{"formula": "perovskite BaTiO₃:In,Nb (1 In_Ti + 1 Nb_Ti per 8 f.u.)", "case": "lowest-energy config. found, stress = 0, SG Cm, pseudocubic a ≤ b ≤ c", "xc": "DFT (LDA)", "remark": "not checked against measurements; the cell is polar, so this may be a frozen ferroelectric's response; includes local shifts around the defects", "P_ionic from formal oxidation states [μC/cm2]": 17.0}
{"formula": "hexagonal MoP", "sg": "No. 187", "case": "nitrogen diffusing interstitially, along the fastest diffusion direction, in the (001) plane", "xc": "r2SCAN + harmonic transition-state theory", "remark": "not checked against measurements; most of the impurity would be trapped at vacancies, so a measured diffusivity would be lower", "log10 diffusivity (m²/s, T = 100 °C)": -36.4, "log10 diffusivity (m²/s, T = 400 °C)": -22.9, "log10 diffusivity (m²/s, T = 800 °C)": -16.6, "activation energy for diffusion from the Arrhenius slope at 400 °C [eV]": 2.25, "log₁₀ of the diffusivity prefactor in m²/s at 400 °C": -6.0}
{"formula": "bare InP(110) surface", "case": "etch step *In + *PH2 + HBr(g) → *In-Br + PH3(g) (HBr turning PH2 into PH3; once the site has reacted with 2 HBr), 1.47 nm² surface cell", "xc": "transition-state theory on rev-vdW-DF2//r2SCAN+rVV10", "remark": "not checked against measurements; a lower path may exist; the reference surface relaxed to a lower form", "log10 of the rate per vacant site in s⁻¹ for barrier crossing from the gas phase, 1 Torr and 250 °C": 4.1, "log10 of the rate per vacant site in s⁻¹ for barrier crossing from the gas phase, 1 Torr and 600 °C": 3.8, "log10 of the rate coefficient in s⁻¹ for crossing the activation barrier from the adsorbed state, 25 °C": 10.4, "log10 of the rate coefficient in s⁻¹ for crossing the activation barrier from the adsorbed state, 250 °C": 11.3, "log10 of the rate coefficient in s⁻¹ for crossing the activation barrier from the adsorbed state, 600 °C": 11.9}
{"formula": "bare rutile TiO₂(110)", "case": "ordered monolayer of the carboxylic acid C9H18O2 (R-COOH → RCOO* + H*, R = octyl, H* on a surface anion)", "xc": "rev-vdW-DF2", "remark": "this kind of calculation missed its lab check; sensitive to the slab's thickness; at one density or more, not every molecule is bonded to the surface; at one density or more, protons moved, so the layer isn't quite the equation's product", "molecular areal density of lowest energy per molecule (candidates 2.61, 3.49 and 5.23) [molecules/nm²]": 2.61}
{"formula": "hexagonal La₂O₃", "case": "defect pair of nitrogen at the oxygen position and strontium at the lanthanum position, charge +3, spin 1/2, on the O site with 4 La at a mean 2.39 Å, about C1 symmetry, nucleus: Sr with 7 O at 2.42 to 2.86 Å and 1 N at 2.66 Å, part of the defect, 2.66 Å from the atom with the most spin", "xc": "DFT-HSE06", "spin density integrated over the atom's Voronoi cell [electrons]": 0.000, "integrated s spin density inside the atomic PAW sphere [electrons]": 0.003, "d contribution to the site's PAW-sphere spin magnetisation [electrons]": -0.004, "f-projected spin magnetization within the atom's PAW sphere [electrons]": 0.001}
{"formula": "cubic Au", "sg": "No. 225", "case": "unsupported (111) film with a thickness of 1.19 nm, made, slab of 5 atomic layers, ordered H adlayer (6.8 atoms/nm²) on the top surface, 300 K, transport along [10-1]", "xc": "DFT-r2SCAN", "remark": "not checked against measurements; the adsorbed layer is unstable against desorbing as molecules", "ballistic-limit G/W [G₀/nm]": 9.93, "Sharvin conductance per unit cross section GSh/A [×10¹⁵ S/m²]": 0.646, "ballistic conductance per unit area normalised by its bulk value": 0.716, "bulk-normalized conductivity (CRTA, same τ as bulk)": 0.556, "ballistic conductance relative to the clean film along the same crystal direction": 0.691}
{"formula": "bare TiN(100) modified by O replacing N (11.2 per square nanometre)", "case": "recoil ejection of O from the surface, O knocked outward at 0° to the surface normal, no atom higher, 4 O-Ti bonds to the substrate, 0.71 nm² supercell at 0 K", "xc": "r2SCAN molecular dynamics", "remark": "not checked against measurements", "estimated outward kinetic energy Ek retained by the oxygen atom after ejection by a recoil of 12.63 eV [eV]": 3.73}
{"formula": "(11-20) face of 4H-SiC, initially bare, after adsorbing 14.9 HCl per square nanometre", "case": "1.07 nm² surface cell", "xc": "r2SCAN+rVV10", "remark": "a rebuilt layer, which a real surface needn't reach", "⟨q_Bader⟩, added Cl, CN_Si = 1 [e]": -0.77, "average Cl–Si bond length of added Cl bonded to 1 Si [Å]": 2.049}
{"formula": "Ir self-diffusion along the coincidence interface of Ir(111) with β-Si3N4(0001)", "case": "matched at 25:3 surface cells, rotated by 30°, Si3N4 strained by 3.2% and 3.2%", "xc": "RPBE", "remark": "the same calculation in r2SCAN missed its lab check; an idealized interface", "diffusion activation energy along [-101], including any defect formation [eV]": 2.46, "diffusion activation energy along [1-21], including any defect formation [eV]": 2.46, "activation energy difference relative to bulk diffusion, along the easiest direction [eV]": -1.61}
{"formula": "alpha-Al2O3", "sg": "R-3c", "case": "Y on Al's site next to interstitial O, in its lowest form at each charge", "xc": "DD-r2SCAN", "remark": "the supercell may bias an open shell's anisotropy; not checked against measurements", "∂E^f/∂ε_biax, (001) plane, tensile ε > 0, q = +1, EF = VBM [meV/%]": -631, "lowest slope of formation energy vs. tensile strain among defect orientations, uniaxial stress along [100], charge +1, Fermi level at the valence band maximum [meV/%]": -260, "formation energy change per unit tensile strain under [100] uniaxial stress, highest value over orientations, q = +1, EF at the valence band maximum [meV/%]": -170}
{"formula": "amorphous phase of In-Ga-Zn-O with 5:1:6 cation stoichiometry", "case": "Ga atom (bonded to 4 O; 3.71 Å from the defect) at interstitial H (charge -1; as H on metal; nearest metals Zn at 1.6 Å, In at 2.6 Å, Zn at 2.7 Å, Ga at 3.1 Å and Zn at 3.1 Å)", "xc": "HSE06 on r2SCAN geometries", "remark": "such values missed their lab check; a learned potential made the glass; usually not the lowest form at this charge; includes a lasting rearrangement of the glass; the sign means little, as η is near 1", "⁷¹Ga C_Q [MHz]": 24.4}
{"formula": "(-111) face of bare monoclinic ZrO₂", "case": "ordered monolayer of the thiol C6H5F9S (R-SH → RS* + H*, R = 1H,1H,2H,2H-perfluorohexyl, H* on a surface anion)", "xc": "rev-vdW-DF2", "remark": "not checked against measurements; a small difference, which magnifies errors; at one density or more, protons moved, so the layer isn't quite the equation's product", "reaction energy per additional molecule as coverage goes from 2.25 to 3.38 nm⁻² (negative if favourable) [eV]": -1.1}
{"formula": "MFM capacitor at V = 0 (film: Pca21 Hf₀.₅Zr₀.₅O₂ (001), both electrodes: TiN (111) with Ti termination)", "case": "8 cation planes thick, ordered alloy, rock-salt TiN strained to fit the film, abrupt single-domain model, polarization counted from cubic fluorite, with 1/2 O added and 1/2 H added for each outermost cation at its top interface, polarized away from the top interface", "xc": "r2SCAN+rVV10", "remark": "the same calculation in HSE06 missed its lab check; the film became distorted at an interface", "Φn (P pointing away from the interface) [eV]": 0.78, "EC − EF at the interface that the polarisation points towards [eV]": 0.35, "EF − EV at the interface that the polarisation points away from [eV]": 3.80, "Φp (P pointing toward the interface) [eV]": 4.23}
{"formula": "H/AlN(0001)", "case": "reaction H2O(g) + H* → OH* + H2(g) (exchange with a surface group; the molecule's H atom bonds to the surface group's H atom, and the rest of the molecule stays on the surface) at a surface Al atom, H on 3 of every 4 surface atoms, 1.00 nm² slab cell", "xc": "ωB97M-V//r2SCAN+rVV10", "remark": "not checked against measurements; a higher saddle may lie on the way; the saddle covers only a later part of the step; the saddle may be that of another motion", "ΔE‡ (from the adsorbed state) [eV]": 0.49, "transition-state energy relative to the separated reactants [eV]": -1.67}
{"formula": "wurtzite ZnO containing 25 at.% cobalt relative to total cations", "case": "no applied stress, one SQS realization with cell contents Zn₃₆Co₁₂O₄₈", "xc": "DFT-r2SCAN", "remark": "not checked against measurements; an electronic state is unsure", "lattice parameter a [Å]": 3.236, "lattice constant c [Å]": 5.210}
{"formula": "the aqueous cleavage of the Si-H bond of Si(GeH3)3-H (a cluster model of SiGe) by HF2⁻ with NH4⁺", "case": "3 further explicit waters, etchant at 1 mol/L, its parts already together, associative path", "xc": "B3LYP-D4/C-PCM", "remark": "this method missed its lab check", "rise in G at 25 °C evaluated between the same two points as the ωB97M-V barrier [kJ/mol]": 105.2}